Calculated properties

[r²SCAN+rVV10] otherwise Cl-covered Ge(001)-2×1, reaction F* + H* → HF(g) (recombinative desorption) at the two atoms of one dimer (Ge-F and Sn-H), 2.56 nm² cell: F-H distance at the transition state (a bond that the reaction forms) = 1.32 Å, Sn-H distance at the transition state (a bond that the reaction breaks) = 1.95 Å, Ge-F distance at the transition state (a bond that the reaction breaks) = 1.93 Å, lower bound on the transition state's imaginary frequency = 1128 cm-1